HSE12 gives Ta3W3Ti2 (Immm) a density of states within about 0.2 eV of the Fermi level of 0.612 states/eV per atom.
HSEsol gives cubic Laves phase CaNi2 a density of states within about 0.2 eV of the Fermi level of 0.343 states/eV per atom.
DFT-LDA predicts that Co2NiSn (P4/mmm) (remark: doubtful: it relaxed to a cell whose proportions differ from the given one's by over 8%) has a density of states within about 0.2 eV of the Fermi level of 1.384 states/eV per atom, a mean Fermi velocity of 1.587 10⁵ m/s, a spin polarisation near the Fermi level of -56.73 % and a largest spin moment on one atom of 0.872 μB.
MS1 predicts that NbV2Sb (Ama2) has a density of states within about 0.2 eV of the Fermi level of 0.491 states/eV per atom.